DFT results

We ran r2SCAN on orthorhombic CaMg3Zn4 in Pmma and found that its ε″ (interband, 0.5 eV) is 148, its ε″ (interband, 0.75 eV) is 76, its ε″ (interband, 1 eV) is 48, its ε″ (interband, 1.25 eV) is 32, its ε″ (interband, 1.5 eV) is 24 and its ε″ (interband, 2 eV) is 15.